| crystal | space group | case | functional | remark | surface energy γ [J/m²] | measured |
|---|---|---|---|---|---|---|
| (0 0 1)-oriented Au6CuAl2 surface | Fmmm | 18.6 Å slab | HSE06 | doubtful: it includes the strain energy of another functional's geometry | 1.0 | - |
| (0 1 0)-oriented Y3CoTe surface | P21/m | 9.7 Å slab | vdW-DF-cx | doubtful: it includes the strain energy of another functional's geometry | 1.4 | - |
| (11-20)-oriented BaAuSn surface | P-6m2 | 12.2 Å slab | PBEsol | - | 0.8 | - |
| (10-11)-oriented hexagonal iron monogermanide surface | - | 10.6 Å slab | PBEsol | - | 2.2 | - |
| (0 0 1)-oriented BaIr4Ge6 surface | I-42m | 13.4 Å slab | HSE12 | doubtful: it includes the strain energy of another functional's geometry | 1.2 | - |
| (1 0 0)-oriented YCo2Si2 surface | I4/mmm | 7.7 Å slab | MACE-MPA-0 (machine-learned potential) | - | 2.0 | - |
| (1 1 0)-oriented ScZrRuIn surface | P4mm | 4.5 Å slab | HSE06 | doubtful: it includes the strain energy of another functional's geometry | 1.5 | - |
| SrAu4CuGa2 | R-3m | (10-10) surface, 5.1 Å film | PBEsol | - | 0.8 | - |
| IrRh2In3 | Cmmm | (010) surface, 13.1 Å film | PET-OMat-S (machine-learned potential) | - | 1.1 | - |
| (0 0 1)-oriented magnesium tetraboride surface | Pnma | 3.7 Å slab | r2SCAN | - | 2.3 | - |
| CdSnS2 | P63mc | (11-20) surface, 4.0 Å film | LDA | doubtful: it includes the strain energy of another functional's geometry | 0.4 | - |
| (11-20)-oriented Sc4PtNi2Au surface | R-3m | 11.4 Å slab | r2SCAN | - | 1.3 | - |
| (1 1 0)-oriented Hf4MnFe3 surface | P4/mmm | 6.6 Å slab | PBEsol | - | 2.5 | - |
| Fe | Fm-3m | (001) surface, 6.8 Å film | vdW-DF-C09 | doubtful: it includes the strain energy of another functional's geometry | 3.6 | Fe (bcc, Im-3m): mean surface energy 2.1 J/m² |
| (10-11)-oriented BaCu4P2 surface | R-3m | 3.4 Å slab | PBEsol | - | 1.2 | - |
| (11-20)-oriented BaTiH4 surface | R-3m | 6.9 Å slab | PBEsol | - | 0.0 | - |
| (0 1 0)-oriented ordered Hg0.5Zn0.5S surface | Pna21 | 15.9 Å slab | Stillinger-Weber (force field) | - | 0.9 | - |
| (0 1 0)-oriented ordered Mg0.5Cd0.5S0.75Se0.25 surface | Cm | 6.2 Å slab | HSE06 | - | 0.5 | - |
| (1 1 0)-oriented Ba3Au surface | Cmcm | 8.4 Å slab | PBEsol | - | 0.5 | - |
| (1 1 0)-oriented Sc3Ru2Cu surface | P4/mmm | 6.8 Å slab | vdW-DF-C09 | doubtful: it includes the strain energy of another functional's geometry | 2.2 | - |
| (1 0 0)-oriented V7Mo2 surface | C2/m | 4.5 Å slab | PET-OMAD-S (machine-learned potential) | - | 2.9 | - |
| Pb2CdSeTe2 | C2/m | (110) surface, 8.3 Å film | HSE06 | - | 0.1 | - |
| (10-10)-oriented Sc2RhGa3 surface | P63/mmc | 4.5 Å slab | optB88-vdW | doubtful: it includes the strain energy of another functional's geometry | 1.3 | - |
| (11-20)-oriented PbSnTe2 surface | R-3m | 9.0 Å slab | HSE06 | doubtful: it includes the strain energy of another functional's geometry | 0.2 | - |